Calculated properties

At the r²SCAN+rVV10 level, a 4-atom Sb nanocluster on a single-layer 1T-PtSe2 nanosheet (lowest heaped or upright form) shows a shortest Sb-Sb distance within the cluster of 2.82 Å, a shortest distance to a surface Se atom of 3.73 Å, a net Bader charge on the cluster of 0.11 e, a net Hirshfeld spin moment on the cluster of 0.0 μB and an adhesion energy against the free cluster frozen in this shape (positive if bound) of 0.61 eV.

According to r²SCAN+rVV10, antimony cluster (n = 4) on a bare ZrN(100) substrate (lowest heaped or upright form) (remark: the program warned about an electronic state) has a shortest Sb-Sb distance within the cluster of 2.86 Å, a shortest distance to a surface N atom of 2.77 Å, a net Bader charge on the cluster of -1.92 e, a net Hirshfeld spin moment on the cluster of 0.0 μB and an adhesion energy against the free cluster frozen in this shape (positive if bound) of 6.73 eV.